ZrPt2Si3 (Pmc2_1)
functional: optB88-vdW
density of states within about 0.4 eV of the Fermi level: 0.393 states/eV per atom

HfVS4 (C2/m), no spin
functional: PBE+D3(BJ)
volume: 19 Å³ per atom